{"compound": "bare Ru(0001) vs. a-TiO2 (4.1 OH/nm²)", "system": "initial uptake of bis(ethylcyclopentadienyl)ruthenium after the inhibitor butanal (100 Pa; a full layer wherever it stays), precursor at 10 Pa", "method": "transition-state theory on rev-vdW-DF2//r2SCAN+rVV10 (no better than guessing on published processes)", "remark": "this method missed its lab check on sticking probabilities; first steps on ideal surfaces, not a film's selectivity; one patch of a glass that a learned potential made; this approach missed its lab check on selectivity; uptake on Ru(0001) is rough; uptake on TiO2 is rough", "log10 of the ratio of the uptake rate on Ru(0001) to that on TiO2 at 150 °C": -0.1, "log10 of the ratio of the uptake rate on Ru(0001) to that on TiO2 at 250 °C": -1.0, "log10 of the ratio of the uptake rate on Ru(0001) to that on TiO2 at 350 °C": -1.2}